Simulation summary

Q: What does r2SCAN+rVV10 give for a free-standing (001) film of 8 cation layers cut from monoclinic (P21/c) HfO2 (with 2 × (O replaced by 2 F) on each face per 26 Å² cell) (remark: not checked against measurements; the k-mesh can miss a band edge)?
A: The ionisation energy (mean of both faces) is 9.53 eV, the depth of the conduction band minimum below the vacuum level, averaged over both faces is 4.90 eV and the calculated band gap (counting any surface states) is 4.63 eV.

Task: estimate the r2SCAN+rVV10 result for a freestanding (100)-oriented ZrO2 thin film 6 cation layers thick, cut from the ferroelectric orthorhombic Pca2_1 phase (polar axis c, bare) (remark: not checked against measurements; the k-mesh can miss a band edge).
Answer: ionisation energy (mean of both faces) 7.57 eV, depth of the conduction band minimum below the vacuum level, averaged over both faces 3.57 eV and calculated band gap (counting any surface states) 4.01 eV